First-principles data

At the Stillinger-Weber (force field) level, wurtzite ZnS shows a lowest zone-center optical phonon frequency (negative if imaginary) of 85.11 cm-1. According to DFT-PBE, Na5LiF6 (C2/m) (-0.5% uniaxial strain along [100]) has an energy relative to the unstrained structure of 0.126 meV per atom and a σ (uniaxial, tension positive) of -0.372 GPa. At the WC level, VC (P-6m2) (+2% biaxial strain in the (0001) plane, other dimensions held) shows a magnetization M of 0.3 μB/atom. At the LDA (VWN) level, rhombohedral MoZrN2 (R-3m) shows a near-Fermi-level density of states (DOS, window half-width ≈ 0.2 eV) of 0.545 states/eV per atom and a ⟨vF⟩ of 4.806 10⁵ m/s. At the DFT-r2SCAN level, rhombohedral TlRbYb2S2Se2 (R3m) (remark: doubtful) shows a near-Fermi-level density of states (DOS, window half-width ≈ 0.2 eV) of 1.523 states/eV per atom. According to GFN1-xTB (tight binding), AlTi4N3 MAX phase (+1.5% uniaxial deformation along [0001]) has an energy relative to the unstrained structure of 1.521 meV per atom and a σ (uniaxial, tension positive) of 3.159 GPa. At the DFT (LDA) level, orthorhombic ordered HgS0.5Te0.5 (Pmmn) shows a near-Fermi-level density of states (DOS, window half-width ≈ 0.2 eV) of 0.407 states/eV per atom. According to DFT-PBE, tetragonal TiZrPb2O6 (P4mm) (-1% uniaxial deformation along [110]) has an electron effective mass of 0.94 mₑ.